Calculated properties

With DFT (PBEsol), we obtain for an indium-for-tin substitution (InSn) in SnGe₂ (I4₁/amd) (site fraction 1/10) a substitutional energy of 0.33 eV.
With PET-OMat-S+D3(BJ) (machine-learned potential), we obtain for a cesium-for-barium substitution (CsBa) in SrSi2-type BaSi₂ (site fraction 1/16) a substitutional energy of 1.67 eV.
Calculations on a tin-for-gallium substitution (SnGa) (site 1 of 3) in Y₂Cu₃InGa₄ (C222) (site fraction 1/12) with HSE06 hybrid DFT yield a substitutional energy of 0.25 eV.
Calculations on an antimony-for-tellurium substitution (SbTe) in Pb₄SSe₂Te (P2/m) (site fraction 1/4) with r²SCAN+rVV10 (remark: doubtful) yield a substitutional energy of 1.42 eV.